1. NaRa3PdO6 [#167]: r²SCAN net magnetization 0.062 T, spin polarisation at the Fermi level -98 %
2. CeH2Cl [#164]: r2SCAN+rVV10 net magnetization 0.18 T